Calculated properties

We ran HSE on tin substituting for gallium complexed with beryllium substituting for gallium in β-gallium(III) oxide in C2/m (charge +1, spin 1/2, on the Ga site with 4 O at a mean 1.84 Å and the Ga site with 6 O at a mean 2.00 Å, about Cs symmetry, nucleus: Ga with 4 O at 1.83 to 1.88 Å, 3.36 Å from the atom with the most spin, mean of 2 alike) and found that its nuclear quadrupole coupling constant (NQCC) of gallium-69 is 21.2 MHz, its electric field gradient asymmetry parameter is 0.25 and its site spin magnetisation (Voronoi-cell integration) is 0.000 electrons.
When anatase-phase TiO2 with 1 La substituted for Ti and 1 Li inserted interstitially in a cell of 16 formula units (most stable configuration found, fully relaxed cell, P1 symmetry, ideal anatase axes with a ≤ b) is calculated with PBEsol on r²SCAN+rVV10 geometries (remark: this method missed its lab check), the ion-clamped dielectric constant in the a direction is 6.31, the high-frequency dielectric constant along b is 6.27 and the high-frequency relative permittivity parallel to the c axis is 5.80.
When the etch step (*Si)3SiBr + Cl(g) → Si-Cl-Si, with the radical bridging the two atoms whose bond has parted (Cl• breaking the Si-Si back bond) on Si(111) capped by a monolayer of Br, one on each topmost Si (surface unit cell of 1.15 nm²) is calculated with HSE06-D3(BJ)//r²SCAN+rVV10 (remark: not checked against measurements; without the halogen atom's spin-orbit coupling), the reaction energy relative to the separated reactants, at the most favorable site found is 0.46 eV.
When a surface O atom (bonded to H and 2 Zr; donating an H bond to O; 0.2 Å below the adsorbate-free surface's top heavy atom) beside the adsorbed product of the step O-HfCl3* + H2O → O-HfCl2(OH)* + HCl (earlier: HfCl4 binds at O-H and loses Cl as HCl) on hydroxylated monoclinic ZrO2(001), with 7.5 bridging OH per nm² (coverage 0.93 per nm²) is calculated with PBEsol ΔSCF on r²SCAN+rVV10 geometries (remark: its lab check passed, but had no case like this; the product may have lower forms), the O 1s binding energy (referenced to the vacuum level of the adsorbate-free surface, calibrated to one measured line) is 536.09 eV and the O 1s relative binding energy (substrate line set to zero) is 0.95 eV.
When silicon substituting for gallium complexed with lithium substituting for gallium in GaN (gallium(III) nitride) (charge 0, Cs symmetry, atom: the defect's Li, with 4 N as neighbours) is calculated with r²SCAN, the highest single-atom vibrational wavenumber with all other atoms frozen is 499 cm-1, the Einstein-oscillator wavenumber ν̃_E for one atom vibrating along its second-stiffest axis in an otherwise rigid lattice is 474 cm-1 and the ν̃_E (softest axis, all other atoms fixed) is 320 cm-1.
When P substituting for Si at the coincidence interface of tetragonal MoSi2(110) with Si-terminated 3C-SiC(111) (substituting on the most compressed Si site, one solute atom per 0.71 nm², matched at 4:9 surface cells, rotated by 0.1°, SiC strained by -2% and -2.3%) is calculated with r²SCAN (remark: not checked against measurements; an idealized interface, with no sites tried inside the SiC), the segregation energy from substitutional solution in the MoSi2 bulk (negative when the solute is bound) is -0.46 eV.
When an In atom (bonded to 6 O; 3.68 Å from the defect) at an O vacancy holding one H (charge +1; as H on metal; the missing O was bonded to 2 Ga and 1 Zn; nearest metals Ga at 1.9 Å, Ga at 1.9 Å, Zn at 2.3 Å, Zn at 3.6 Å and Zn at 3.7 Å) in a-In–Ga–Zn–O with cation ratio In:Ga:Zn = 1:4:1 is calculated with HSE06 on r²SCAN geometries (remark: such values missed their lab check, which had only other elements; a learned potential made the glass), the ¹¹⁵In C_Q is -99 MHz.
When lithium substituting for antimony in α-antimony(III) telluride (Δμi = 0 for all elements, relative to the elemental phases) is calculated with HSE (remark: an unsure finite-size correction; not checked against measurements), the formation energy with the Fermi level at midgap is -1.81 eV, the equilibrium charge state for a mid-gap Fermi level is -2 e and the formation energy at the VBM for charge state -2 is -1.34 eV.
We ran r²SCAN molecular dynamics on one impact of a neutral 50 eV Ar atom on Mo(110) without adsorbates (normal impact on a slab at 0 K, aimed 0.1 Å away from the topmost Mo, with a top Mo atom 0.10 Å off the incident axis and another Mo, 2.1 Å deep, 1.47 Å off it, signed depth from the topmost host atom, negative outward) (remark: one trajectory, not a mean) and found that its depth z of the projectile 28.3 fs into the simulation is -1.44 angstrom, its depth z of the projectile 38.2 fs into the simulation is -2.12 angstrom, its depth z of the projectile 46.9 fs into the simulation is -2.75 angstrom, its depth z of the projectile 55.6 fs into the simulation is -3.38 angstrom and its depth z of the projectile 64.3 fs into the simulation is -4.01 angstrom.
We ran HSE on copper substituting for aluminum in ordered In0.25Al0.75As in P-43m (ordered alloy) (remark: less sure for a partly filled d or f shell; this method missed its lab check) and found that its ε(0/−) − Ev is 0.50 eV, its Ec − ε(0/−) is 1.66 eV, its ε(−/2−) − Ev is 0.98 eV and its Ec − ε(−/2−) is 1.17 eV.
When a Zn atom (with a share of the trapped electrons; neighbours O at 1.96, 1.98 and 2.23 Å; nearest metal Zn at 2.42 Å; 2.22 Å from the defect) at interstitial H (charge -1; as a hydroxyl; nearest metals Zn at 2.2 Å, Zn at 2.3 Å, Zn at 2.3 Å, Zn at 2.4 Å and Zn at 2.5 Å) in amorphous Ga-Zn mixed oxide with a molar Ga-to-Zn ratio of 1:5 is calculated with LAK on r²SCAN geometries (remark: such values missed their lab check; a learned potential made the glass; it may ionize in a larger cell; metals trap two of the electrons, and in HSE06 such forms are almost never as stable as charge +1), the zinc-67 quadrupolar coupling C_Q is 26.6 MHz and the quadrupolar asymmetry parameter ηQ is 0.77.
When the gas-phase ligand exchange Nb((CH3)3CN)(N(CH3)2)3 + SiH2I2 → Nb((CH3)3CN)(N(CH3)2)2I + SiH2IN(CH3)2 is calculated with ωB97X-D3(BJ), the Nb-I distance (new bond, first product) is 2.69 angstrom, the MBO(Nb–I) for the new bond in the first product is 0.94, the Nb Hirshfeld charge (first product) is 0.69 e, the r(Si–N) for the bond formed in the second product is 1.70 angstrom, the Si–N Mayer bond order in the second product (new bond) is 1.20 and the q_Hirshfeld(Si) in product 2 is 0.32 e.
We ran r²SCAN+rVV10 on 2H-MoSe2 (P63/mmc) with Cl on 2.08% of the Se sites (6.7×10²⁰ cm⁻³) (bulk layered crystal, periodic array of neutral dopants, at the undoped r2SCAN+rVV10 lattice, a competing form, site symmetry m) (remark: not checked against measurements) and found that its total energy relative to the favored structure with 3m site symmetry is -0.02 eV, its mean NN distance dNN of Cl is 2.566 angstrom, its d_min(Cl–NN) is 2.498 angstrom, its maximum Cl–ligand bond length is 2.701 angstrom, its distance of Cl from the ideal lattice position is 0.09 angstrom and its total magnetization per dopant atom is 0.98 Bohr magnetons.
We ran PBEsol on r²SCAN geometries on tungsten diffusion by exchange with a vacancy in ZrSi2 (zirconium disilicide) in Cmcm (on Zr's site, paired with a Zr vacancy, axes c < a < b, rich limits from the pure elements or spontaneous vacancy formation, competing phases ignored) (remark: the same calculation in r2SCAN missed its lab check; an upper bound; diffusion in real samples may be far faster) and found that its diffusion activation energy at the equilibrium vacancy concentration under Zr-rich conditions is 8.17 eV and its diffusion activation energy at the equilibrium vacancy concentration under Si-rich conditions is 5.89 eV.
We ran HSE on titanium substituting for aluminum complexed with magnesium substituting for aluminum in AlN (aluminum nitride) (charge +1, spin 1/2, about Cs symmetry, nucleus: N with 4 Al at 1.89 to 1.90 Å, 2.91 Å from the atom with the most spin) and found that its isotropic ¹⁴N hfcc is 2.64 MHz, its dipolar hyperfine coupling T of ¹⁴N (A∥ = A_iso + 2T) is 3.40 MHz, its ¹⁴N quadrupole coupling constant e²qQ/h is 0.42 MHz, its electric field gradient asymmetry parameter is 0.08, its site spin magnetisation (Voronoi-cell integration) is 0.060 electrons and its s-projected spin magnetization within the atom's PAW sphere is 0.002 electrons.
When the Ni-Cl pair (Ni on Cu's site and Cl on Cu's site) in Cu in Fm-3m (108-site supercell, 3.72 Å apart, on lattice sites 3.57 Å apart, sharing 4 host neighbours) is calculated with RPBE on rescaled r²SCAN geometries (remark: the same calculation in r2SCAN missed its lab check on indium's pairs in Cu and Ag), the binding energy of the complex (positive if association is favoured) is -0.021 eV.